At the r2SCAN+rVV10 level, orthorhombic Cd3SeS2 [Fdd2, no. 43] shows a bulk modulus of 60 GPa.